First-principles data

Task: estimate the r²SCAN result for NiTeO3 [Pnma].
Answer: V/N 11.6 Å^3/atom